SrIrZnSn (R3m)
functional: r2SCAN
shortest Ir–Zn distance: 2.58 Å
shortest Ir–Sn distance: 2.73 Å
shortest Sr–Ir distance: 3.28 Å

Ti₂RhIrAs₂ (Pm)
functional: HSE06
calculated minimum direct energy gap: 1.73 eV
calculated band gap including spin-orbit coupling: 1.65 eV
calculated minimum direct band gap with spin-orbit coupling: 1.65 eV

La₆Sb₅S (C2/m)
functional: r2SCAN+rVV10
formation energy from the elements: -1.66 eV per atom

Ba₃InRu₂O₉ (P-3m1)
functional: r2SCAN
per-atom electron population of the occupied Ba(5p) states: 5.9
DOS-weighted average of E − EF over occupied Ba 5p states: -11.80 eV
per-atom electron population of the occupied In(5s) states: 0.5
DOS-weighted average of E − EF over occupied In 5s states: -7.45 eV
per-atom electron population of the occupied In(5p) states: 0.7
DOS-weighted average of E − EF over occupied In 5p states: -5.32 eV